Computed values

Te segregated at the Σ9 (221)[1-10] symmetric tilt grain boundary in fcc Cu, solute concentration at the boundary of 1 atom/0.77 nm² by r2SCAN (remark: only its sign was checked against measurements) -> Rice-Wang change in the work of separation per solute atom (negative if embrittling) (solute left where the cleavage finds it) -2.57 eV, change in the work of separation per area (solute left where the cleavage finds it) -0.54 J/m²
fcc Ir symmetric tilt Σ5 (210)/[001] GB with B solute, solute concentration at the boundary of 1 atom/0.83 nm² by r2SCAN (remark: only its sign was checked against measurements; the fracture surfaces are metastable) -> Rice-Wang change in the work of separation per solute atom (negative if embrittling) (solute at its most stable site on either fracture surface) -0.23 eV, change in the work of separation per area (solute at its most stable site on either fracture surface) -0.04 J/m²
As substituting for Si at the coincidence interface of Si-terminated CoSi2(111) with two sheets of graphene, one solute atom per 1.10 nm², matched at 3:7 surface cells, rotated by 10.9°, graphene strained by 0.1% and 0.1% by RPBE+D4 (remark: the same calculation in r2SCAN missed its lab check; an idealized interface, with no sites tried inside the graphene) -> Rice-Wang change in the work of separation per solute atom (negative if embrittling) (solute on the CoSi2 fracture surface) 0.05 eV
C at the coincidence interface of Cu(111) with N-terminated WC-type TaN(0001), one solute atom per 0.66 nm², matched at 4:3 surface cells, rotated by 30°, TaN strained by -0.6% and -0.6% by r2SCAN (remark: this method missed its lab check; an idealized interface, with no sites tried inside the TaN; the fracture surfaces are metastable) -> Rice-Wang change in the work of separation per solute atom (negative if embrittling) (solute on the Cu fracture surface) 0.05 eV, change in the work of separation per area (solute on the Cu fracture surface) 0.01 J/m²